Relaxed structures from a DFT study of the reaction N (adatom) + Sb (top layer) → N (top layer) + Sb (adatom) (incorporation of an adatom) on clean Si(001)-2×1, with its top layer of Sb

They can include metastable forms and reference structures, such as a clean host or a free molecule. Learned potentials proposed many of the starting structures, and made any amorphous part.

A slab (H32NSb16Si96, net moment 1 μB), relaxed in r2SCAN+rVV10 with the first 64 atoms held:
145
Lattice="15.3748 0 0 0 15.3748 0 0 0 25" pbc="T T F"
H 1.922 0.789 6
H 5.766 0.789 6
H 9.609 0.789 6
H 13.453 0.789 6
H 1.922 3.055 6
H 5.766 3.055 6
H 9.609 3.055 6
H 13.453 3.055 6
H 1.922 4.633 6
H 5.766 4.633 6
H 9.609 4.633 6
H 13.453 4.633 6
H 1.922 6.899 6
H 5.766 6.899 6
H 9.609 6.899 6
H 13.453 6.899 6
H 1.922 8.476 6
H 5.766 8.476 6
H 9.609 8.476 6
H 13.453 8.476 6
H 1.922 10.742 6
H 5.766 10.742 6
H 9.609 10.742 6
H 13.453 10.742 6
H 1.922 12.32 6
H 5.766 12.32 6
H 9.609 12.32 6
H 13.453 12.32 6
H 1.922 14.586 6
H 5.766 14.586 6
H 9.609 14.586 6
H 13.453 14.586 6
Si 1.922 1.922 6.968
Si 5.766 1.922 6.968
Si 9.609 1.922 6.968
Si 13.453 1.922 6.968
Si 1.922 5.766 6.968
Si 5.766 5.766 6.968
Si 9.609 5.766 6.968
Si 13.453 5.766 6.968
Si 1.922 9.609 6.968
Si 5.766 9.609 6.968
Si 9.609 9.609 6.968
Si 13.453 9.609 6.968
Si 1.922 13.453 6.968
Si 5.766 13.453 6.968
Si 9.609 13.453 6.968
Si 13.453 13.453 6.968
Si 0 1.922 8.327
Si 3.844 1.922 8.327
Si 7.687 1.922 8.327
Si 11.531 1.922 8.327
Si 0 5.766 8.327
Si 3.844 5.766 8.327
Si 7.687 5.766 8.327
Si 11.531 5.766 8.327
Si 0 9.609 8.327
Si 3.844 9.609 8.327
Si 7.687 9.609 8.327
Si 11.531 9.609 8.327
Si 0 13.453 8.327
Si 3.844 13.453 8.327
Si 7.687 13.453 8.327
Si 11.531 13.453 8.327
Si 3.879 0 9.694
Si 7.658 0 9.689
Si 11.539 0 9.699
Si 15.338 0 9.69
Si 3.888 3.841 9.678
Si 7.669 3.848 9.694
Si 11.534 3.844 9.686
Si 15.351 3.84 9.677
Si 3.877 7.687 9.67
Si 7.665 7.687 9.69
Si 11.562 7.687 9.664
Si 15.351 7.687 9.673
Si 3.889 11.534 9.678
Si 7.669 11.526 9.694
Si 11.534 11.531 9.686
Si 15.352 11.534 9.677
Si 1.918 0 10.972
Si 9.589 0 11.007
Si 1.936 3.828 10.953
Si 9.604 3.873 11.017
Si 1.926 7.687 10.953
Si 9.636 7.687 10.959
Si 1.936 11.546 10.953
Si 9.604 11.502 11.017
Si 5.775 0 11.136
Si 13.439 0 11.124
Si 13.445 3.817 11.08
Si 5.771 3.851 11.119
Si 5.748 7.687 11.104
Si 13.457 7.687 11.084
Si 5.772 11.523 11.119
Si 13.446 11.558 11.08
Si 1.919 1.921 12.297
Si 9.581 1.94 12.321
Si 1.952 5.756 12.261
Si 9.596 5.817 12.34
Si 1.952 9.618 12.261
Si 9.596 9.558 12.34
Si 9.581 13.435 12.32
Si 1.919 13.453 12.297
Si 13.431 5.741 12.442
Si 13.43 9.634 12.442
Si 5.78 1.937 12.524
Si 13.429 1.925 12.523
Si 5.802 5.774 12.509
Si 5.803 9.6 12.509
Si 5.78 13.438 12.524
Si 13.429 13.45 12.523
Si 0.087 5.637 13.629
Si 0.087 9.738 13.628
Si 0.096 1.917 13.742
Si 3.739 1.922 13.74
Si 3.757 5.76 13.732
Si 11.473 5.756 13.743
Si 3.757 9.614 13.732
Si 11.473 9.619 13.744
Si 0.096 13.458 13.742
Si 3.739 13.452 13.74
Si 11.399 1.937 13.767
Si 7.784 2.027 13.801
Si 7.78 6.151 13.797
Si 7.78 9.223 13.797
Si 7.784 13.348 13.8
Si 11.399 13.438 13.767
N 7.792 7.687 14.459
Sb 0.471 7.688 15.09
Sb 0.447 0 15.429
Sb 3.399 0 15.424
Sb 8.12 0 15.437
Sb 11.065 0 15.439
Sb 0.443 3.842 15.43
Sb 3.397 3.846 15.423
Sb 11.063 3.873 15.448
Sb 8.126 4.069 15.433
Sb 3.436 7.687 15.425
Sb 11.279 7.687 15.436
Sb 8.127 11.306 15.431
Sb 0.442 11.532 15.43
Sb 3.397 11.528 15.423
Sb 11.065 11.502 15.448
Sb 13.711 7.689 16.96

A slab (H32NSb16Si96, net moment 1 μB), relaxed in r2SCAN+rVV10 with the first 64 atoms held:
145
Lattice="15.3748 0 0 0 15.3748 0 0 0 25" pbc="T T F"
H 1.922 0.789 6
H 5.766 0.789 6
H 9.609 0.789 6
H 13.453 0.789 6
H 1.922 3.055 6
H 5.766 3.055 6
H 9.609 3.055 6
H 13.453 3.055 6
H 1.922 4.633 6
H 5.766 4.633 6
H 9.609 4.633 6
H 13.453 4.633 6
H 1.922 6.899 6
H 5.766 6.899 6
H 9.609 6.899 6
H 13.453 6.899 6
H 1.922 8.476 6
H 5.766 8.476 6
H 9.609 8.476 6
H 13.453 8.476 6
H 1.922 10.742 6
H 5.766 10.742 6
H 9.609 10.742 6
H 13.453 10.742 6
H 1.922 12.32 6
H 5.766 12.32 6
H 9.609 12.32 6
H 13.453 12.32 6
H 1.922 14.586 6
H 5.766 14.586 6
H 9.609 14.586 6
H 13.453 14.586 6
Si 1.922 1.922 6.968
Si 5.766 1.922 6.968
Si 9.609 1.922 6.968
Si 13.453 1.922 6.968
Si 1.922 5.766 6.968
Si 5.766 5.766 6.968
Si 9.609 5.766 6.968
Si 13.453 5.766 6.968
Si 1.922 9.609 6.968
Si 5.766 9.609 6.968
Si 9.609 9.609 6.968
Si 13.453 9.609 6.968
Si 1.922 13.453 6.968
Si 5.766 13.453 6.968
Si 9.609 13.453 6.968
Si 13.453 13.453 6.968
Si 0 1.922 8.327
Si 3.844 1.922 8.327
Si 7.687 1.922 8.327
Si 11.531 1.922 8.327
Si 0 5.766 8.327
Si 3.844 5.766 8.327
Si 7.687 5.766 8.327
Si 11.531 5.766 8.327
Si 0 9.609 8.327
Si 3.844 9.609 8.327
Si 7.687 9.609 8.327
Si 11.531 9.609 8.327
Si 0 13.453 8.327
Si 3.844 13.453 8.327
Si 7.687 13.453 8.327
Si 11.531 13.453 8.327
Si 3.878 0 9.694
Si 7.658 0 9.694
Si 11.546 0 9.7
Si 15.343 0 9.69
Si 7.655 3.837 9.668
Si 11.557 3.836 9.67
Si 3.871 3.856 9.707
Si 15.356 3.851 9.698
Si 3.858 7.687 9.668
Si 7.661 7.687 9.671
Si 11.576 7.687 9.656
Si 15.35 7.687 9.679
Si 3.871 11.519 9.707
Si 7.655 11.538 9.669
Si 11.557 11.539 9.67
Si 15.357 11.524 9.698
Si 9.603 3.807 10.939
Si 9.634 7.687 10.917
Si 9.603 11.567 10.939
Si 1.922 0 10.977
Si 9.594 0 11.005
Si 1.922 3.883 11.023
Si 1.92 7.687 10.972
Si 1.923 11.493 11.023
Si 5.774 0 11.139
Si 13.446 0 11.127
Si 13.436 3.834 11.101
Si 5.793 3.855 11.122
Si 5.747 7.687 11.074
Si 13.455 7.687 11.093
Si 5.793 11.519 11.123
Si 13.437 11.54 11.101
Si 9.607 5.743 12.198
Si 9.608 9.631 12.198
Si 1.92 1.929 12.301
Si 9.594 1.932 12.318
Si 1.921 13.446 12.301
Si 9.594 13.442 12.318
Si 1.918 5.826 12.366
Si 1.918 9.55 12.365
Si 5.776 1.94 12.53
Si 13.444 1.928 12.524
Si 5.814 5.799 12.496
Si 13.419 5.761 12.475
Si 5.813 9.575 12.498
Si 13.421 9.614 12.477
Si 5.775 13.435 12.531
Si 13.444 13.447 12.524
Si 11.375 5.776 13.697
Si 7.874 6.093 13.695
Si 7.875 9.282 13.695
Si 11.375 9.597 13.697
Si 0.106 1.932 13.754
Si 3.735 1.933 13.753
Si 11.414 1.943 13.763
Si 7.791 2.023 13.79
Si 0.032 5.774 13.753
Si 3.806 5.782 13.751
Si 0.034 9.603 13.753
Si 3.803 9.591 13.753
Si 0.106 13.443 13.754
Si 3.735 13.442 13.753
Si 7.791 13.353 13.79
Si 11.414 13.432 13.763
N 8.3 7.687 14.332
Sb 10.332 7.687 15.178
Sb 0.448 0 15.435
Sb 3.398 0 15.433
Sb 8.131 0 15.44
Sb 11.075 0 15.433
Sb 0.452 3.864 15.441
Sb 3.391 3.865 15.436
Sb 11.081 3.899 15.429
Sb 8.144 4.081 15.418
Sb 4.224 7.686 15.422
Sb 14.916 7.689 15.392
Sb 8.146 11.294 15.418
Sb 0.451 11.512 15.441
Sb 3.391 11.51 15.436
Sb 11.082 11.475 15.428
Sb 1.871 7.631 17.008

A slab (H32NSb16Si96, net moment 1 μB), relaxed in r2SCAN+rVV10 with the first 64 atoms held:
145
Lattice="15.3748 0 0 0 15.3748 0 0 0 25" pbc="T T F"
H 1.922 0.789 6
H 5.766 0.789 6
H 9.609 0.789 6
H 13.453 0.789 6
H 1.922 3.055 6
H 5.766 3.055 6
H 9.609 3.055 6
H 13.453 3.055 6
H 1.922 4.633 6
H 5.766 4.633 6
H 9.609 4.633 6
H 13.453 4.633 6
H 1.922 6.899 6
H 5.766 6.899 6
H 9.609 6.899 6
H 13.453 6.899 6
H 1.922 8.476 6
H 5.766 8.476 6
H 9.609 8.476 6
H 13.453 8.476 6
H 1.922 10.742 6
H 5.766 10.742 6
H 9.609 10.742 6
H 13.453 10.742 6
H 1.922 12.32 6
H 5.766 12.32 6
H 9.609 12.32 6
H 13.453 12.32 6
H 1.922 14.586 6
H 5.766 14.586 6
H 9.609 14.586 6
H 13.453 14.586 6
Si 1.922 1.922 6.968
Si 5.766 1.922 6.968
Si 9.609 1.922 6.968
Si 13.453 1.922 6.968
Si 1.922 5.766 6.968
Si 5.766 5.766 6.968
Si 9.609 5.766 6.968
Si 13.453 5.766 6.968
Si 1.922 9.609 6.968
Si 5.766 9.609 6.968
Si 9.609 9.609 6.968
Si 13.453 9.609 6.968
Si 1.922 13.453 6.968
Si 5.766 13.453 6.968
Si 9.609 13.453 6.968
Si 13.453 13.453 6.968
Si 0 1.922 8.327
Si 3.844 1.922 8.327
Si 7.687 1.922 8.327
Si 11.531 1.922 8.327
Si 0 5.766 8.327
Si 3.844 5.766 8.327
Si 7.687 5.766 8.327
Si 11.531 5.766 8.327
Si 0 9.609 8.327
Si 3.844 9.609 8.327
Si 7.687 9.609 8.327
Si 11.531 9.609 8.327
Si 0 13.453 8.327
Si 3.844 13.453 8.327
Si 7.687 13.453 8.327
Si 11.531 13.453 8.327
Si 3.874 0 9.69
Si 7.656 0 9.689
Si 11.542 0 9.699
Si 15.337 0 9.688
Si 3.877 3.846 9.686
Si 7.667 3.847 9.691
Si 11.549 3.846 9.692
Si 15.353 3.84 9.676
Si 3.853 7.687 9.662
Si 7.661 7.687 9.677
Si 11.586 7.687 9.662
Si 15.351 7.687 9.678
Si 3.877 11.529 9.686
Si 7.668 11.527 9.691
Si 11.549 11.528 9.692
Si 15.353 11.535 9.676
Si 9.641 7.687 10.923
Si 1.917 0 10.969
Si 9.588 0 11.004
Si 1.924 3.843 10.968
Si 9.605 3.866 11.006
Si 1.92 7.687 10.967
Si 1.924 11.531 10.968
Si 9.605 11.508 11.006
Si 5.771 0 11.13
Si 13.44 0 11.126
Si 13.46 3.831 11.096
Si 5.774 3.851 11.117
Si 5.736 7.687 11.069
Si 13.465 7.687 11.107
Si 5.774 11.524 11.117
Si 13.46 11.544 11.096
Si 1.914 1.922 12.289
Si 9.584 1.939 12.321
Si 1.924 5.766 12.288
Si 9.62 5.822 12.303
Si 1.924 9.609 12.288
Si 9.621 9.552 12.303
Si 9.584 13.435 12.321
Si 1.915 13.453 12.289
Si 5.764 1.935 12.523
Si 13.441 1.927 12.521
Si 13.478 5.746 12.481
Si 5.755 5.794 12.487
Si 5.755 9.581 12.487
Si 13.478 9.629 12.48
Si 5.763 13.44 12.523
Si 13.441 13.447 12.522
Si 0.103 1.924 13.745
Si 3.727 1.924 13.741
Si 0.112 5.765 13.738
Si 3.737 5.774 13.736
Si 11.475 5.772 13.725
Si 7.771 6.092 13.706
Si 7.77 9.282 13.704
Si 0.112 9.61 13.738
Si 3.737 9.6 13.735
Si 11.476 9.602 13.725
Si 3.727 13.45 13.741
Si 0.103 13.451 13.745
Si 11.406 1.938 13.762
Si 7.774 2.013 13.788
Si 7.774 13.362 13.788
Si 11.406 13.437 13.762
N 7.842 7.687 14.467
Sb 0.443 0 15.425
Sb 3.394 0 15.423
Sb 8.126 0 15.446
Sb 11.073 0 15.436
Sb 0.45 3.848 15.424
Sb 3.4 3.85 15.419
Sb 11.057 3.888 15.428
Sb 8.128 4.092 15.422
Sb 0.435 7.688 15.423
Sb 3.392 7.687 15.42
Sb 11.681 7.687 15.426
Sb 8.13 11.28 15.421
Sb 0.45 11.527 15.424
Sb 3.401 11.524 15.419
Sb 11.059 11.487 15.429
Sb 8.926 7.7 16.258
